First-principles data

At the DFT-PBE level, hexagonal AuAg (11-20) [P-6m2, no. 187] (10.1 Å thin film) shows a calculated band gap of 0.0 eV.
According to DFT-PBE, fcc lanthanum(III) hydride (remark: doubtful) has a density of states within about 0.2 eV of the Fermi energy of 0.023 states/eV per atom.
At the PBE+D3 level, cubic KTl2Bi [Fm-3m, no. 225] (remark: doubtful) shows a density of states within about 0.2 eV of the Fermi energy of 0.140 states/eV per atom.
At the DFT-r2SCAN level, neutral Bi on the I site in rhombohedral AgBiAsI [R3m, no. 160] (28-atom host supercell) shows a calculated maximum gap around the Fermi energy of 0.469 eV and a calculated E_gap (HOMO-LUMO) of 0.000 eV.